First-principles data

Ti3MoIr (Cmcm), (001) surface plane, 6.6 Å slab / HSE / density of states within about 0.2 eV of the Fermi level 0.659 states/eV per atom